With LAK on r2SCAN geometries, we obtain for an O atom (bonded to 2 In and 1 Ga at 1.79 to 2.24 Å) in a-InGaZnO (In:Ga:Zn = 2:2:1) (no defects, quench #3) (remark: such values missed their lab check; a learned potential made the glass) a ¹⁷O quadrupolar coupling constant C_Q of 4.74 MHz.
With a collision-limit estimate on ωB97M-V//PBE0-D3(BJ), we obtain for the gas-phase reaction [Sn(OiPr)4]2 → 2 Sn(OiPr)4 (remark: not checked against measurements) a log10 k_∞ (s⁻¹), upper bound, 200 °C of 4.7, a log10 k_∞ (s⁻¹), upper bound, 300 °C of 7.4 and a log10 k_∞ (s⁻¹), upper bound, 400 °C of 9.3.
With DFT-r2SCAN, we obtain for Ta-site W in amorphous Ta₄N (averaged over the different sites) (remark: not checked against measurements; a learned potential made the glass) a substitutional formation energy referenced to bulk W and bulk Ta of 0.55 eV.
With r2SCAN+rVV10, we obtain for an unsupported (010) nanosheet comprising 6 cationic layers of orthorhombic Pca21-ZrO₂ (polarization along c, NH₃ adsorbed on both sides, 2 per side per 27 Å² surface cell) (remark: not checked against measurements) a bond length averaged over cation layer 1 as counted from each of the two surfaces of 2.166 Å, a bond length averaged over cation layer 2 as counted from each of the two surfaces of 2.149 Å and a bond length averaged over cation layer 3 as counted from each of the two surfaces of 2.150 Å.
With DFT-PBEsol, we obtain for the band of the Ge-N stretch of NH2 bonded to Ge (mixed with the wag of NH2 bonded to Ge; the lower in wavenumber of 2 such; one mode per cell) at the reacting site after the step NH3(g) → NH2* + H* (at the two atoms of one dimer (bare Ge and bare Ge)) on Si(001)-2×1 with adsorbed H on all spectator sites (slab model with a cell area of 2.4 nm²) (remark: the product may have lower forms) a ν̃_harm of 506 cm⁻¹.
With BEEF-vdW on rescaled rev-vdW-DF2 geometries, we obtain for Sb substituting for one Mo atom 2.3 Å beneath the stepped Mo(321) surface (remark: the same calculation in rev-vdW-DF2 missed its lab check on pure metals) a substitutional incorporation energy (Sb source: gaseous SbH₃ minus 3/2 H₂, Mo sink: crystalline Mo) of -0.31 eV and an energy of segregation from the corresponding site 4.0 Å deep to this site (negative if favorable) of 0.19 eV.
Calculations on an O atom (bonded to 1 In, 2 Ga and 1 Zn; to 2 Ga and 1 Zn without the defect; 2.41 Å from the defect) at interstitial H (charge -1; as H on metal; nearest metals Ga at 1.7 Å, Zn at 1.7 Å, Ga at 2.5 Å, Zn at 2.7 Å and Ga at 3.0 Å) in a-InGaZnO (In:Ga:Zn = 1:2:1) with DFT-r2SCAN (remark: such values missed their lab check; a learned potential made the glass; usually not the lowest form at this charge; includes a lasting rearrangement of the glass) yield a ¹⁷O quadrupolar coupling constant C_Q of 1.82 MHz and an electric field gradient asymmetry parameter of 0.40.
With HSE06 on r2SCAN geometries, we obtain for Cr on Ga's site at the Ga core of the 90° Shockley partial in GaAs (F-43m) (Burgers vector 1/6⟨112⟩, line along ⟨110⟩, glide plane (111), core structure: glide set, with the double-period reconstruction, one defect per 16.0 Å of line) (remark: not checked against measurements; includes the potential of a charged line, which depends on the cell) a charge transition level ε(+1/-1) at the dislocation core, relative to the bulk VBM of 0.78 eV.
Calculations on the first transition state in the aqueous cleavage of the Si-C bond of SiF3-CH3 (a cluster model of a low-k organosilicate) by water (4 further explicit waters, in pure water, associative path; at this point: Si-O forms) with ωB97M-V/SMD//B3LYP-D4 yield a Si(central)–C(leaving) Wiberg index of 0.83, a q_IAO(central Si) of 1.96 e, an IAO atomic charge on the departing C atom of -0.94 e and a Wiberg bond index of the forming Si–O bond of 0.24.
Calculations on a vacancy of Y in cubic Y2O3 (Ia-3) (charge -2, spin 1/2, on the Y site with 6 O at a mean 2.28 Å, about C1 symmetry, nucleus: Y with 6 O at 2.24 to 2.30 Å, 4.37 Å from the atom with the most spin) with DD-PBE0 on HSE06 geometries (remark: this charge is never the stable one; the isotropic part lacks core polarization) yield an isotropic part of the ⁸⁹Y hyperfine tensor of -1.13 MHz and an A_dip(⁸⁹Y) (A∥ = A_iso + 2A_dip) of -0.24 MHz.
With r2SCAN + Boltzmann transport with a constant relaxation time, we obtain for ordered ZrSb₀.₅P₀.₅ (P6₃/mmc) (after r2SCAN structural relaxation) (remark: this method missed its lab check on Hall coefficients for a constant mean free path) an ordinary R_H (B ∥ a, B → 0, 295 K) of -9.14 ×10⁻¹⁰ m³/C, a normal Hall coefficient at 295 K in a weak magnetic field parallel to c (negative for n-type conduction) of -6.04 ×10⁻¹⁰ m³/C and an orientationally averaged weak-field ordinary Hall coefficient at 295 K of -8.11 ×10⁻¹⁰ m³/C.
With r2SCAN+rVV10 on rescaled rev-vdW-DF2 geometries, we obtain for Al substituting for one Ti atom 1.0 Å beneath the Si-terminated (021) surface of C49-TiSi₂ (axes a < c < b, Al relaxes off the site) (remark: the same calculation in rev-vdW-DF2 missed its lab check on pure metals; the real surface would probably be partly covered by its own adatoms) a substitution energy of Al for Ti relative to bulk Al and bulk Ti of 2.36 eV.